Simulation summary

Q: What does r2SCAN molecular dynamics give for the recoil ejection of GeCl from the surface of HCl-modified Ge(100) (3.1 HCl nm⁻² added to the bare p(2×2) buckled-dimer surface) (6.964 eV of recoil energy imparted along the outward normal to the entire GeCl moiety, attached via 3 Ge–Ge bonds with its Ge lying 2.03 Å beneath the topmost atom, 1.28 nm² simulation cell, 0 K, single run)?
A: The rise of the GeCl (at 16.19 fs) is 0.56 Å, the rise of the GeCl (at 31.59 fs) is 1.03 Å, the rise of the GeCl (at 51.39 fs) is 1.54 Å, the rise of the GeCl (at 73.39 fs) is 2.03 Å, the rise of the GeCl (at 97.59 fs) is 2.50 Å and the rise of the GeCl (at 128.39 fs) is 3.03 Å.